Calculated properties

Q: What does PBEsol give for Al5InGa2Sb2As6 [Pm] (-2% [010] uniaxial strain)?
A: The largest In–ligand distance in the first coordination shell is 2.774 Å and the mean transverse normal strain is 0.511 %.

Task: estimate the SevenNet-l3i5 (machine-learned potential) result for Ag2CuBi [Pmm2].
Answer: min. optical phonon freq. at Γ (imag. as negative) 17.37 cm-1